Simulation summary

rhombohedral FePd in R-3m, No. 166, (11-20) surface, 8.0 Å thick film | DFT-PBEsol | magnetic moment per atom: 1.66 μ_B/atom
WReS2Te2 in Pm | r²SCAN+rVV10 | magnetic moment per atom: 0.03 μ_B/atom
tetragonal ordered Sr0.5Ca0.5RuO3 in I-42m, No. 121 | DFT-r2SCAN | magnetic moment per atom: 0.40 μ_B/atom
V2CoNi3Sn2 in Pn-3m | DFT-PBE | magnetic moment per atom: 0.32 μ_B/atom
MnP2SnS6, two-dimensional (2D) nanosheet | DFT (LDA) | magnetic moment per atom: 0.50 μ_B/atom
rhombohedral NaCrSe2 in R-3m, No. 166, (11-20) surface, 7.4 Å thick film | PBEsol+U | magnetic moment per atom: 0.75 μ_B/atom
tetragonal Mn2IrAu in P4/mmm, No. 123, (110) surface, 4.0 Å thick film | DFT-PBEsol (remark: not the ground state) | magnetic moment per atom: 2.12 μ_B/atom
tetragonal RuFe2Co3 in P4/mmm, No. 123 | DFT-PBEsol (remark: doubtful) | magnetic moment per atom: 1.69 μ_B/atom
Li6VCl8 in Fm-3m | rSCAN | magnetic moment per atom: 0.20 μ_B/atom
Fe3Sn, slab model of the (0001) surface, ~8 Å thick | DFT-PBE | magnetic moment per atom: 1.68 μ_B/atom
tetragonal Fe2CoNi2 in I4/mmm, No. 139 | DFT-PBEsol | magnetic moment per atom: 1.50 μ_B/atom
MnGa, slab model of the (101) surface, ~9 Å slab cut parallel to {111} of the cubic parent structure, with Al occupying the outermost Ga sites | DFT-PBE | magnetic moment per atom: 1.35 μ_B/atom
tetragonal SrCo2As2 in I4/mmm, No. 139, (101) surface, 7.5 Å thick film | AM05 | magnetic moment per atom: 0.00 μ_B/atom
orthorhombic VNbO4 in Imm2, No. 44, (100) surface, 3.9 Å thick film | HSE06+D3(BJ) | magnetic moment per atom: 0.33 μ_B/atom
L21 VCo2Sn, (110) surface, 4.3 Å thick film | DFT-r2SCAN (remark: doubtful) | magnetic moment per atom: 0.19 μ_B/atom
B2 NiMn in Pm-3m, No. 221 | DFT-PBE | magnetic moment per atom: 2.15 μ_B/atom